Calculated properties

Within PBEsol on rescaled r2SCAN geometries, a helium interstitial defect in vanadium disilicide [P6222, No. 180] (another low-lying configuration, helium surrounded by 2 vanadium and 2 silicon atoms, 1.50 Å from the nearest silicon position in the pristine host) (remark: not checked against measurements) is found to have a relative energy E_rel with respect to the site most favoured by r2SCAN (He with 1 V and 2 Si neighbours, no zero-point correction) of 0.08 eV. A helium interstitial defect in dititanium nitride [P42/mnm, No. 136] (a further low-energy site, He surrounded by 4 Ti and 4 N, offset 1.93 Å from the closest undisplaced Ti position) was studied in PBEsol on rescaled r2SCAN geometries (remark: not checked against measurements), where its relative energy E_rel with respect to the site most favoured by r2SCAN (He with 4 Ti and 1 N neighbours, no zero-point correction) equals -0.04 eV. A carbon interstitial defect in zirconium disilicide [Cmcm, No. 63] (a further low-energy site, C surrounded by 3 Si and 2 Zr, offset 1.83 Å from the closest undisplaced Si position) was studied in r2SCAN+rVV10 on rescaled r2SCAN geometries (remark: not checked against measurements), where its relative energy E_rel with respect to the site most favoured by r2SCAN (C with 3 Si and 2 Zr neighbours, no zero-point correction) equals 0.13 eV. Interstitial C in HfN [Fm-3m] (another low site, C takes a site of N and pushes that atom out, C next to 1 N, host N displaced off the lattice sites, 0.01 Å from the nearest ideal N site) was studied in r2SCAN+rVV10 on rescaled r2SCAN geometries (remark: not checked against measurements), where its ZPE-uncorrected site energy measured from the r2SCAN-preferred carbon site (coordination of 6 Hf and 1 N, host nitrogen displaced off the lattice sites) equals 0.03 eV.